Simulation summary

gas-phase negative ion formation via e⁻ + CoCl₂ → CoCl⁻ + Cl was studied in CCSD(T)//ωB97X-D3(BJ) (remark: not checked against measurements), where its 0 K thermochemical threshold energy equals 2.85 eV.
Within PBE0-D3(BJ)//ωB97X-D3(BJ), the gas-phase dissociative ionization e⁻ + Mg(vinyl)2 → Mg(vinyl)⁺ + C2H3 + 2 e⁻ (remark: not checked against measurements) is found to have a 0 K thermochemical threshold energy of 9.66 eV.
the gas-phase dissociative electron attachment e⁻ + 4-MeOC6H4NH2 → C7H7O (SMILES COc1cc[c]cc1) + NH2⁻ (parent molecule: 4-methoxyaniline) was studied in r²SCAN-D4//ωB97X-D3(BJ) (remark: not checked against measurements), where its 0 K thermochemical threshold energy equals 3.61 eV.
the gas-phase dissociative electron attachment e⁻ + RuEt(CO) → Ru(CO)⁻ + C2H5 was studied in ωB97M-V//ωB97X-D3(BJ) (remark: not checked against measurements), where its 0 K thermochemical threshold energy equals 1.50 eV.
the gas-phase dissociative ionization e⁻ + CoCp(CO)(NH3) → Co(CO)(NH3) + Cp⁺ + 2 e⁻ was studied in PBE0-D3(BJ)//ωB97X-D3(BJ) (remark: not checked against measurements; the double hybrid and the other functionals disagree; a ground state's spin is unsure), where its 0 K thermochemical threshold energy equals 11.05 eV.
the gas-phase dissociative ionization e⁻ + SiMe2(SMe) → SiMe2 + SMe⁺ + 2 e⁻ was studied in PBE0-D3(BJ)//ωB97X-D3(BJ) (remark: not checked against measurements), where its 0 K thermochemical threshold energy equals 11.98 eV.
Within B2GP-PLYP-D3(BJ)//ωB97X-D3(BJ), the gas-phase dissociative ionization e⁻ + GeHEt3 → GeHEt2 + C2H5⁺ + 2 e⁻ (remark: not checked against measurements) is found to have a 0 K thermochemical threshold energy of 11.30 eV.
the electron-induced ion-pair dissociation of gaseous W(CO)₄ into CO⁺ and W(CO)₃⁻ was studied in ωB97M-V//ωB97X-D3(BJ) (remark: not checked against measurements), where its 0 K thermochemical threshold energy equals 14.35 eV.
Within PBE0-D3(BJ)//ωB97X-D3(BJ), O⁻ formation from gaseous BOBr by electron-induced ion-pair dissociation, leaving BBr⁺ (remark: not checked against measurements) is found to have a 0 K thermochemical threshold energy of 16.42 eV.
Within r²SCAN-D4//ωB97X-D3(BJ), the gas-phase dissociative electron attachment e⁻ + guan → (CH3)2CHNC(N(CH3)2)NC(CH3)2⁻ + H (parent molecule: the neutral radical of the N,N'-diisopropyl-2-dimethylamidoguanidinato ligand) (remark: not checked against measurements) is found to have a 0 K thermochemical threshold energy of 1.34 eV.
the gas-phase ion-pair formation e⁻ + In(SH) → In⁺ + SH⁻ + e⁻ was studied in ωB97M-V//ωB97X-D3(BJ) (remark: not checked against measurements), where its 0 K thermochemical threshold energy equals 6.69 eV.
the gas-phase ion-pair formation e⁻ + Hf(OMe)4(CO) → Hf(OMe)3(CO)⁺ + OCH3⁻ + e⁻ was studied in PBE0-D3(BJ)//ωB97X-D3(BJ) (remark: not checked against measurements), where its 0 K thermochemical threshold energy equals 8.44 eV.
the gas-phase dissociative ionization e⁻ + Mo(iPr)F5 → Mo(iPr)F4⁺ (as loosely held pieces) + F + 2 e⁻ was studied in ωB97M-V//ωB97X-D3(BJ) (remark: not checked against measurements; a ground state's spin is unsure; DFT may falsely share the charge between the ion's pieces), where its 0 K thermochemical threshold energy equals 11.75 eV.
Within ωB97M-V//ωB97X-D3(BJ), the gas-phase dissociative electron attachment e⁻ + SbH2(SMe) → SbH(SMe) + H⁻ (remark: not checked against measurements) is found to have a 0 K thermochemical threshold energy of 1.89 eV.
Within B2GP-PLYP-D3(BJ)//ωB97X-D3(BJ), the reaction Mo(C₆H₆)(CO)₃(g) + e⁻ → Mo(CO)₃⁻(g) + C₆H₆(g) (remark: not checked against measurements) is found to have a 0 K thermochemical threshold energy of 1.53 eV.
Within PBE0-D3(BJ)//ωB97X-D3(BJ), the gas-phase ion-pair formation e⁻ + CuCp(NMe3) → CuCp⁻ + NMe3⁺ + e⁻ (remark: not checked against measurements; a structure keeps a stray imaginary mode) is found to have a 0 K thermochemical threshold energy of 8.23 eV.
Within r²SCAN-D4//ωB97X-D3(BJ), the gas-phase ion-pair formation e⁻ + TMDSO → (CH3)2SiHOSiH(CH2)CH3⁺ (rearranged) + H⁻ + e⁻ (parent molecule: 1,1,3,3-tetramethyldisiloxane) (remark: not checked against measurements) is found to have a 0 K thermochemical threshold energy of 9.07 eV.
the gas-phase ion-pair formation e⁻ + SeMe(SiH3) → Se(SiH3)⁻ + CH3⁺ + e⁻ was studied in r²SCAN-D4//ωB97X-D3(BJ) (remark: not checked against measurements), where its 0 K thermochemical threshold energy equals 9.96 eV.
H⁻ formation from gaseous CH₂FCl by electron-induced ion-pair dissociation, leaving CHFCl⁺ was studied in r²SCAN-D4//ωB97X-D3(BJ) (remark: not checked against measurements), where its 0 K thermochemical threshold energy equals 11.79 eV.
Within ωB97M-V//ωB97X-D3(BJ), gas-phase negative ion formation via e⁻ + SiH(CF₃) → Si(CF₃)⁻ + H (remark: not checked against measurements) is found to have a 0 K thermochemical threshold energy of 1.54 eV.
Within r²SCAN-D4//ωB97X-D3(BJ), the gas-phase dissociative electron attachment e⁻ + MoO2Cl(NEtMe) → MoO2Cl + NEtMe⁻ (remark: not checked against measurements) is found to have a 0 K thermochemical threshold energy of 3.11 eV.
Within r²SCAN-D4//ωB97X-D3(BJ), Br⁺ fragment ion production via e⁻ + HfBr₃ → HfBr₂ + Br⁺ + 2e⁻ in the gas phase (remark: not checked against measurements) is found to have a 0 K thermochemical threshold energy of 16.55 eV.
Within CCSD(T)//ωB97X-D3(BJ), O⁻ formation from gaseous AsOI by electron-induced ion-pair dissociation, leaving AsI⁺ (remark: not checked against measurements) is found to have a 0 K thermochemical threshold energy of 12.02 eV.
the gas-phase ion-pair formation e⁻ + LaEtCl2 → LaCl2⁺ + C2H5⁻ + e⁻ was studied in r²SCAN-D4//ωB97X-D3(BJ) (remark: not checked against measurements), where its 0 K thermochemical threshold energy equals 8.87 eV.
the gas-phase ion-pair formation e⁻ + Ti(NMe2)(OH)3 → Ti(NMe2)(OH)2⁺ + OH⁻ + e⁻ was studied in PBE0-D3(BJ)//ωB97X-D3(BJ) (remark: not checked against measurements), where its 0 K thermochemical threshold energy equals 9.40 eV.
the gas-phase dissociative ionization e⁻ + nPrCOOH → CH3CH2CH2CO2 + H⁺ + 2 e⁻ (parent molecule: butyric acid) was studied in r²SCAN-D4//ωB97X-D3(BJ), where its 0 K thermochemical threshold energy equals 17.87 eV.
Within ωB97M-V//ωB97X-D3(BJ), the gas-phase dissociative electron attachment e⁻ + TiCpMe3 → TiCpMe2⁻ + CH3 (remark: not checked against measurements) is found to have a 0 K thermochemical threshold energy of 1.65 eV.
Within PBE0-D3(BJ)//ωB97X-D3(BJ), the loss of F⁻ from TeO₂F₂ on gas-phase electron attachment to leave neutral TeO₂F (remark: not checked against measurements) is found to have a 0 K thermochemical threshold energy of 0.02 eV.
the gas-phase dissociative ionization e⁻ + WO2H(OiPr) → W(O)H(OiPr)⁺ + O + 2 e⁻ was studied in PBE0-D3(BJ)//ωB97X-D3(BJ) (remark: not checked against measurements), where its 0 K thermochemical threshold energy equals 14.84 eV.
the loss of Cl⁻ from HCOCl on gas-phase electron attachment to leave neutral HCO was studied in ωB97M-V//ωB97X-D3(BJ) (remark: not checked against measurements), where its 0 K thermochemical threshold energy equals -0.04 eV.
Within ωB97M-V//ωB97X-D3(BJ), the gas-phase dissociative ionization e⁻ + RuI2(CO)2 → RuI2(CO) + CO⁺ + 2 e⁻ (remark: not checked against measurements) is found to have a 0 K thermochemical threshold energy of 15.79 eV.
Within B2GP-PLYP-D3(BJ)//ωB97X-D3(BJ), the gas-phase dissociative electron attachment e⁻ + SnCl3(StBu) → SnCl2(StBu)⁻ + Cl (remark: not checked against measurements) is found to have a 0 K thermochemical threshold energy of -0.04 eV.